According to rev-vdW-DF2, the reaction Pt(acac)2* → Pt(CH3C(O)CHC(CH2)O)(acac)* + H* on Pt(111) (acac: acetylacetonate) has a C-H distance in the transition state (breaking bond) of 1.46 Å, a magnitude of the transition state's imaginary frequency (rigid slab) of 891 cm-1, a net Bader charge on the adsorbate in the transition state of 0.39 e and a zero-point correction to the forward barrier of -0.15 eV.
At the rev-vdW-DF2 level, an ordered monolayer of the thiol C18H38S (R-SH → RS* + H*, R = octadecyl, H* on a surface anion) on bare hexagonal La₂O₃(0001) (remark: this kind of calculation missed its lab check; at one density or more, includes a rearrangement of the surface) shows a packing density with the lowest energy per molecule (out of 2.99, 3.74 and 4.99) of 3.74 molecules/nm².
At the HSE06 on r2SCAN geometries level, a Zn atom (bonded to 4 O; 3.41 Å from the defect) at an O vacancy (charge +2; the missing O was bonded to 3 In and 1 Zn; nearest metals In at 2.1 Å, In at 2.4 Å, In at 2.7 Å, Zn at 2.8 Å and Zn at 3.4 Å) in a-InGaZnO (In:Ga:Zn = 2:1:3) (remark: such values missed their lab check; a learned potential made the glass; includes a lasting rearrangement of the glass) shows a quadrupole coupling C_Q of ⁶⁷Zn of -17.1 MHz.
At the r2SCAN level, an In atom (bonded to 7 O; 2.95 Å from the defect) at interstitial H (charge -1; as H on metal; nearest metals Ga at 1.5 Å, Ga at 1.9 Å, Ga at 2.8 Å, In at 3.0 Å and Ga at 3.1 Å) in amorphous In-Ga oxide (In:Ga = 1:2) (remark: not checked against measurements; a learned potential made the glass; usually not the lowest form at this charge; without the cell's charged background, about 0.2 eV higher per unit of positive charge; with the core hole its sign may differ) shows an initial-state In 1s binding-energy shift (relative to its element's mean in the defect-free film) of -0.10 eV and an initial-state In 1s binding-energy shift (relative to the same atom without the defect) of 0.01 eV.
At the r2SCAN molecular dynamics level, the W primary knock-on atom (PKA) in tungsten disulfide (2H polytype, 6-fold S-coordinated, 150-atom supercell at 0 K, r2SCAN+rVV10 lattice constants, recoil along [1 -0.71 -0.29 -0.73], 24° from the nearest bond direction, impact parameter 1.0 Å to the S atom 2.2 Å ahead, single trajectory at a 18.8 eV recoil) shows a kinetic energy of the struck atom (at 10.43 fs) of 15.80 eV, a kinetic energy of the struck atom (at 13.19 fs) of 14.17 eV, a kinetic energy of the struck atom (at 19.23 fs) of 10.49 eV, a kinetic energy of the struck atom (at 29.25 fs) of 6.83 eV, a kinetic energy of the struck atom (at 41.56 fs) of 5.46 eV and a kinetic energy of the struck atom (at 62.91 fs) of 5.03 eV.
According to r2SCAN ΔSCF on r2SCAN+rVV10 geometries, a Br atom (bonded to Si and Co of the surface) of reacted TiBr4 (split into Br3Ti (on Co and Si) and Br (on Co and Si)) on bare CoSi2(111), ending in a Si-Co-Si trilayer (coverage 0.91 per nm²) (remark: its lab check passed, but had no case like this; other products may be lower) has a core-level Br 3d5/2 binding energy (from the Fermi level, calibrated to one measured line) of 69.14 eV.
According to transition-state theory with Eckart tunneling on r2SCAN-D4//ωB97X-D3(BJ), the oxidative addition reaction RhCl₃ + GeH₄ → RhH(GeH₃)Cl₃ in the gas phase (remark: the same calculation in ωB97M-V missed its lab check on rates; a ground state's spin is unsure; part of the path wasn't followed, so the barrier may be higher; overstated, as the saddle lies below the reactants; may be far slower at low pressure) has a log10 of the rate constant in cm³ molecule⁻¹ s⁻¹ (100 °C, high-pressure limit) of -9.5, a log10 of the rate constant in cm³ molecule⁻¹ s⁻¹ (200 °C, high-pressure limit) of -9.5, a log10 of the rate constant in cm³ molecule⁻¹ s⁻¹ (300 °C, high-pressure limit) of -9.7 and a log10 of the rate constant in cm³ molecule⁻¹ s⁻¹ (400 °C, high-pressure limit) of -10.0.
At the CCSD(T)//ωB97X-D3(BJ) level, the gas-phase ion-pair formation e⁻ + C2F5CH=CH2 → C2F5⁻ + C2H3⁺ + e⁻ (parent molecule: 3,3,4,4,4-pentafluoro-1-butene) (remark: not checked against measurements) shows a thermochemical threshold energy at 0 K of 11.28 eV.
At the r2SCAN+rVV10 level, the reaction WF5* → WF4* + F* (further dissociation; following WF6 → WF5* + F*; the grafted W is bonded to two O of the surface) on uncovered monoclinic HfO₂(-111) (1.31 nm² simulation cell) (remark: not checked against measurements) shows a reaction energy of -0.71 eV and a reaction energy (to the product, at the best site found) of -1.70 eV.
According to r2SCAN+rVV10, an orthorhombic (Pca2_1) ZrO₂(001) ferroelectric capacitor with Mo(110) electrodes at zero bias (8 cation planes thick, bcc Mo strained to fit the film, abrupt single-domain model, polarization counted from cubic fluorite, with 1/2 O removed and 1/2 F added for each outermost cation at its top interface, polarized away from the top interface) (remark: not checked against measurements) has an out-of-plane polarization in the film's middle as a share of the bulk's of 99 %.
According to r2SCAN+rVV10, the band of the rock of CH3 bonded to Si (mixed with the motion of the slab's own bonds; the 3rd highest in wavenumber of 3 such; one mode per cell) at the reacting site after the step O-H* + SiMe3(NMe2) → O-SiMe3* + HNMe2 on α-cristobalite SiO₂(101) slab bearing 4.9 single silanols (≡Si-OH) per square nanometer of surface (slab model with a cell area of 1.6 nm²) (remark: such values missed their lab check in r2SCAN+rVV10; the product may have lower forms; less sure, as it couples to atoms that were held) has a harmonic wavenumber of 678 cm-1.
At the r2SCAN level, an extra Au atom in amorphous Si2N2O (charge 0, mean over cells) (remark: a learned potential made the glass; charge or spin leaves the guest in some cells) shows a Bader charge of Au (at the transition state of migration) of 0.22 e, a net spin moment (at the transition state of migration) of 1 μB, a distance from Au to its nearest atom (at the transition state of migration) of 2.30 Å and a strain energy of the glass (at the transition state of migration) of 2.37 eV.